| Formula | Space group | System | Theory | Remark | Result |
|---|---|---|---|---|---|
| 2H-SnS2 | P-3m1 | V substituting for Sn, 1 in 9 | rev-vdW-DF2 | - | calculated gap between filled and empty levels 0.000 eV |
| L12 NbRu3 | Pm-3m | Ag substituting for Nb, 1 in 8 | HSE06 | - | density of states within about 0.4 eV of the Fermi level 0.828 states/eV per atom |
| Pb2GeO4 | Fddd | - | r²SCAN | - | mean electronic relative permittivity 5.086; long-wavelength refractive index (mean over directions) 2.255 |
| Pd₃CuGa₂ | Ibam, no. 72 | (0 1 0) face, 13.1 Å film | PBEsol | - | surface energy 1.24 J/m2 |
| ZnIn₂ | Fm3̄m, no. 225 | Hg at the In position, 1 in 16 | HISS | doubtful | density of states within about 0.4 eV of the Fermi level 0.294 states/eV per atom |
| 6H-ZnS | - | As at the Zn position (site 2 of 3), 1 in 24 | r2SCAN+D3(BJ)-ATM | - | net spin moment of the cell 1 μB; largest spin moment on one atom 0.377 μB |
| TiWMn₄ | F4̄3m, no. 216 | neutral Ti-site vacancy, 24-atom cell, from the pure elements | MACE-MPA-0 (machine-learned potential) | - | formation energy 3.95 eV |
| Ca₂MgPt₇P₃ | I4̄m2, no. 119 | neutral Ca-site vacancy, 26-atom cell, from the pure elements | r²SCAN | - | formation energy 4.03 eV |
| Ca₂Ru₂O₇ | I4₁/amd, no. 141 | Ga at the Ca position, 1 in 8 | r²SCAN | - | substitution energy 1.34 eV |
| HgZnSTe | P6₃mc, no. 186 | As at the Te position, 1 in 8 | TM | doubtful: it includes the strain energy of another functional's geometry | substitution energy 1.11 eV |
| LaRhAl₄Si₂ | P4/mmm, no. 123 | neutral Rh-site vacancy, 32-atom cell, from the pure elements | PET-OMat-S (machine-learned potential) | - | formation energy 4.05 eV |
| LaCuIn₃ | Fmm2, no. 42 | - | PBEsol | - | bulk modulus 72 GPa |
| InGa₃V₄O₁₆ | C2, no. 5 | - | PBEsol | - | mean electron effective mass 1.73 m_e |
| PtNi₂Cu₃ | Cm, no. 8 | (0 1 0) face, 5.2 Å film | HSE06 | - | calculated band gap 0.00 eV |
| Ti4AuZn | P4/mmm | (110) surface, 6.4 Å film | HSE06 | - | density of states within about 0.2 eV of the Fermi level 0.860 states/eV per atom |
| La₃YO₆ | Cm, no. 8 | - | LDA | doubtful: it includes the strain energy of another functional's geometry | energy of mixing from La2O3 and Y2O3 in the P-3m1 structure 18.28 meV/atom |
| Ta6C3N | R3 | B substituting for C (site 3 of 3), 1 in 12 | PBEsol | - | density of states within about 0.4 eV of the Fermi level 0.397 states/eV per atom |
| Au4In3Sb | I4/mmm | neutral Au-on-Sb antisite, 32-atom cell | PBEsol | doubtful | density of states within about 0.4 eV of the Fermi level 0.376 states/eV per atom |
| Ca₂MgCu₂ | P3̄m1, no. 164 | neutral interstitial H atom, 30-atom cell, from the pure elements | PBEsol | - | formation energy -0.63 eV |
| CoGeO₃ | C2/c, no. 15 | (0 0 1) face, 7.4 Å film | GAM | - | net magnetic moment 0.60 μB/atom |
| tungstenite (WS₂) | P6₃/mmc, no. 194 | Sn at the W position, 1 in 8 | MACE-MPA-0 (machine-learned potential) | doubtful: it includes the strain energy of another functional's geometry | substitution energy 4.38 eV |
| MgNi₅P₂ | Immm, no. 71 | (0 1 0) face, 15.9 Å film | PBEsol | - | density of states within about 0.2 eV of the Fermi level 0.601 states/eV per atom |
| MoCoSi | F4̄3m, no. 216 | Pt at the Co position, 1 in 8 | PBEsol | - | lattice constant a 5.537 Å; mean distance from the doped site to its 8 nearest neighbours 2.532 Å; change in volume per atom 2.540 % |
| Rb2O | R-3m | neutral Rb vacancy (site 2 of 2), 24-atom cell, Rb-rich | r²SCAN | doubtful: it includes the strain energy of another functional's geometry | formation energy 2.07 eV |